formula & symmetry & case & theory & result \\
\hline
Nb$_{4}$CoIr$_{3}$Pb$_{4}$ & P$\bar{4}$3m, #215 & - & MS2 & atomic volume 19.8 Å³ per atom \\
tetragonal SrRuO$_{3}$ & I4/mcm, #140 & Hf substituting for Ru, 1 in 8 & MGGAC & N(E) within ~0.4 eV of E$_{F}$ 0.229 states/eV per atom; spin polarization around the Fermi energy -97.14 %; total magnetic moment per cell 14 Bohr magnetons; maximum site-projected spin moment 1.601 Bohr magnetons \\